Computed values

formula  system  functional  remark  ΔE_seg for the lowest-energy segregation site, bulk MoSi2 substitutional reference (negative = attractive) [eV]
Co substituting for Si at the (112)[1-10] symmetric tilt grain boundary in C11b MoSi2  one solute atom per 0.82 nm²  r2SCAN  not checked against measurements; the solute relaxes over 1 Å off that site  -1.10